Calculations on an O vacancy holding one H in amorphous In-Ga-Zn oxide (In:Ga:Zn = 4:1:1) (charge 0, with H bonded to Ga at 1.72 Å, In at 2.07 Å, In at 2.34 Å, and 2.58 Å from the nearest O) with DFT-r2SCAN (remark: a learned potential made the glass) yield a Bader net charge on hydrogen of -0.49 e.
With PBE0-D3(BJ)//ωB97X-D3(BJ), we obtain for the pre-reaction complex of the gas-phase insertion SiH(CH3)3 + SiHCl → CH3Si(CH3)2SiH2Cl (S = 0) (remark: not checked against measurements) a relative enthalpy at 298 K (vs. separated reactants) of -56.6 kJ mol⁻¹.
Calculations on a Cl atom (bonded to Ta of the surface) of reacted SiH2Cl2 (split into ClH2Si (on Ta) and Cl (on Ta)) on bare cubic TaN(100), distorted (coverage 0.65 per nm²) with PBEsol ΔSCF on r²SCAN+rVV10 geometries (remark: not checked against measurements; the thin slab distorts; the surface is metastable, as it has a lower form; the slab is probably too thin, so it may be 0.4 eV off; other products may be lower) yield a ΔBE(Cl 2p3/2) vs. Cl bonded to Si in SiH2Cl2(g) (adsorbate-free surface work function Φ added) of -4.55 eV.
With binary-encounter-Bethe (BEB) theory on Hartree-Fock orbitals with an ωB97M-V threshold, we obtain for gaseous ZrCpCl (name: chloro(cyclopentadienyl)zirconium) (remark: not checked against measurements; Hartree-Fock's electronic state may differ from DFT's) a total cross section for ionization by electron impact at 50 eV of 18.2 Å², a total cross section for ionization by electron impact at 70 eV of 18.8 Å², a total cross section for ionization by electron impact at 100 eV of 18.1 Å², a total cross section for ionization by electron impact at 200 eV of 14.1 Å², a total cross section for ionization by electron impact at 500 eV of 8.16 Å² and a total cross section for ionization by electron impact at 1000 eV of 4.92 Å².
Calculations on N on C's site next to interstitial H in 4H-SiC (P63mc) (4H polytype, charge +1, spin 1/2, on the quasi-cubic site of C, about Cs symmetry, nucleus: C with 4 Si at 1.87 to 1.90 Å, 2.32 Å from the atom with the most spin, mean of 2 alike) with r²SCAN on HSE06 geometries (remark: this charge is never the stable one) yield a spin-up minus spin-down electron count in the atom's Voronoi cell of 0.044 electrons.
With a collision-limit estimate on r²SCAN-D4//PBE0-D3(BJ) with Lindemann falloff, we obtain for the gas-phase reaction CH3NCHC(CH2)OH → CH2C(OH)CHN + CH3 (remark: not checked against measurements) an upper-limit log10 k (k in s⁻¹) at 300 °C with 100 Pa of N2 as bath gas of -8.8.
Calculations on TaClBr⁺ formation from gas-phase TaClBr2 (e⁻ + TaClBr2 → TaClBr⁺ + Br + 2e⁻) with PBE0-D3(BJ)//ωB97X-D3(BJ) (remark: not checked against measurements; a ground state's spin is unsure) yield a thermochemical reaction threshold ΔE(0 K) of 11.74 eV.
Calculations on gaseous ClF2 (name: chlorine difluoride) with ωB97M-V//ωB97X-D3(BJ) yield a Cl 3p weight in the excess-electron MO of the relaxed anion of 62 %, a F 2p weight in the excess-electron MO of the relaxed anion of 38 % and an rms radius of the added electron's orbital at the anion equilibrium geometry of 1.5 angstrom.